Calculated properties

Q: What does G0W0 with spin-orbit coupling give for barium magnesium orthosilicate (space group P63)?
A: The calculated bandgap energy is 7.14 eV.

Q: What does DFT (r2SCAN) give for the (170) CaCuIn2 surface (space group Cmcm)?
A: The work function φ is 3.28 eV.

Task: estimate the DFT (r2SCAN) result for Ag8OsV7F48 (space group R-3) (remark: the magnetic order is undecided).
Answer: magnetic moment 0.05 μB per atom

Q: What does DFT (r2SCAN) give for interstitial C in Ni3Si (space group Pm-3m)?
A: The C-induced change in net cell magnetic moment (one atom added) is 0.00 μ_B.